Within DFT (PBEsol), substitutional Zr on the Fe site in rhombohedral bismuth iron oxide (space group R3c, No. 161) (site fraction 1/8) (remark: doubtful: the moment doesn't fit the electron count, so bands are partly filled on this k-mesh) is found to have a calculated largest energy gap near the Fermi level of 0.890 eV and a calculated gap between the highest occupied and lowest unoccupied levels of 0.000 eV.
Substitutional B on the C site in LiCoC4O4 (space group P-43m, No. 215) (6.25% B doping) was studied in DFT (PBEsol), where its total spin moment per cell equals 1.001 Bohr magnetons and its maximum site-projected spin moment equals 0.406 Bohr magnetons.
Within HISS, substitutional Br on the I site in gamma-silver sulfoiodide (site fraction 1/9) is found to have a calculated largest energy gap near the Fermi level of 2.064 eV and a calculated gap between the highest occupied and lowest unoccupied levels of 2.064 eV. Experimentally, undoped Ag3SI (β, Pm-3m) has an optical gap of 1.11 eV (298 K, annealed, photoacoustic spectroscopy).
Substitutional Sb on the Al site in B2 ruthenium monoaluminide (space group Pm-3m, No. 221) (12.5% Sb doping) was studied in optB88-vdW (remark: doubtful), where its electronic density of states near the Fermi level (within about 0.4 eV) equals 0.623 states/eV per atom.
Within r2SCAN+rVV10, ScRh2Si2 (space group I4/mmm, No. 139) is found to have an electronic density of states near the Fermi level (within about 0.2 eV) of 0.399 states/eV per atom.
A neutral vacancy on the Cd sublattice (site 2 of 2) in Cd3SnS4 (space group P4/mmm, No. 123) (32 atoms per supercell) was studied in HISS, where its electronic density of states near the Fermi level (within about 0.4 eV) equals 0.131 states/eV per atom.
A neutral vacancy on the O sublattice (next to 1 Cu and 1 Ru) in Ba3RuCu2O9 (space group P-3m1, No. 164) (30-site supercell, all Δμ = 0 relative to the elemental phases) was studied in DFT (PBEsol) (remark: doubtful), where its formation energy equals 1.4 eV.
A (010)-cut slab of Mg2CuNiGe2 (film thickness ca. 12 Å, Miller indices {001} in the underlying tetragonal lattice, In substitution at the outermost Mg positions) was studied in DFT (LDA) (remark: doubtful), where its electronic density of states near the Fermi level (within about 0.2 eV) equals 0.564 states/eV per atom.
Within HISS, a neutral vacancy on the S sublattice (site 8 of 9) in a sheet of W2Mo3S9Se (30 atoms per supercell) (remark: doubtful) is found to have an IP of 6.1 eV.
CoAg3Cu2 (space group C2/m, No. 12) was studied in DFT (PBEsol), where its net magnetic moment μ equals 0.3 Bohr magnetons per atom.
Within hybrid DFT (HSE06), a (11-20)-oriented surface of Mo2Ru3Ni (space group P3m1, No. 156) (t_film = 5.4 Å) is found to have an electronic density of states near the Fermi level (within about 0.2 eV) of 0.693 states/eV per atom.
Within hybrid DFT (HSE06), the (101) surface of Hf4GeSi (space group P4/mcc) (10.2 Å film) is found to have an electronic density of states near the Fermi level (within about 0.2 eV) of 0.379 states/eV per atom.
Within r2SCAN-L, Ge substituting for Si in La3FeAl3Si2 (space group P31m) (1 in 6) (remark: doubtful: it includes the strain energy of another functional's geometry) is found to have a substitution energy E_sub of -0.4 eV.
Within PBEsol+SOC, Ir5Rh4Co (space group P4/mmm, No. 123) is found to have an electronic density of states near the Fermi level (within about 0.4 eV) of 1.214 states/eV per atom, a maximum site-projected spin moment of 1.233 Bohr magnetons and a magnitude of the largest atomic orbital magnetic moment of 0.072 Bohr magnetons.
Within DFT (r2SCAN), a (010)-oriented surface of MgCd2S3 (space group Cmc21, No. 36) (t_film = 7.1 Å) is found to have a calculated smallest direct gap of 2.610 eV.
Within hybrid DFT (HSE06), the (001) surface of ZrFe4Si2 (space group P42/mnm) (9.2 Å film) (remark: doubtful: it includes the strain energy of another functional's geometry) is found to have a specific surface energy of 2.0 J/m².
A neutral Zn vacancy (site 3 of 5) in Mg2HgZn5S8 (space group P3m1) (64-atom cell) was studied in DD-RSH-CAM, where its calculated gap between the highest occupied and lowest unoccupied levels equals 0.151 eV and its maximum site-projected spin moment equals 0.371 Bohr magnetons.
The (001) surface of Pd4Ni (space group I4/mmm) (9.3 Å film) was studied in vdW-DF-cx, where its electronic density of states near the Fermi level (within about 0.2 eV) equals 1.625 states/eV per atom, its spin polarisation near the Fermi level equals -36.95 % and its maximum site-projected spin moment equals 0.859 Bohr magnetons.
PtNi3 (space group R-3m, No. 166) was studied in PBEsol+DMFT, where its largest long-lived d-shell local moment in the paramagnetic state equals 0.445 Bohr magnetons, its largest instantaneous d-shell moment m_inst equals 1.066 Bohr magnetons and its ratio of the quasiparticle effective mass to the band mass equals 2.520.
A neutral S-on-Se antisite (site 3 of 3) in In8Te3Se3S2 (space group Pm, No. 6) (32-site supercell, all Δμ = 0 relative to the elemental phases) was studied in DFT (LDA) (remark: doubtful: it includes the strain energy of another functional's geometry), where its formation energy equals -0.2 eV.
Within DFT (PBEsol), a neutral vacancy on the Ge sublattice in Mg2GaGe (space group P21/m, No. 11) (32-site supercell, all Δμ = 0 relative to the elemental phases) is found to have a formation energy of 1.0 eV.
Within DFT (r2SCAN), V6MoWMn8 (space group Fmmm, No. 69) is found to have a formation energy of 0.0 eV atom⁻¹.
Substitutional Se on the O site in antiperovskite Ca3SnO (site fraction 1/7) was studied in DFT (r2SCAN), where its substitution energy E_sub equals 3.8 eV.
Au3VSe4 (space group P-43m) was studied in DFT (PBEsol) (remark: doubtful), where its effective mass of electrons equals 0.50 m₀.